trigonal AgNiRhCl₆ (space group No. 162), on the lattice of KNiRhCl6
functional: r²SCAN+rVV10
largest single-site spin moment (m_max): 1.561 Bohr magnetons

triclinic C₂₀H₁₆Br₄FeS₈Se₈ (space group No. 2), -1% uniaxial strain along [010]
functional: HSE06+D3(BJ)
largest single-site spin moment (m_max): 4.028 Bohr magnetons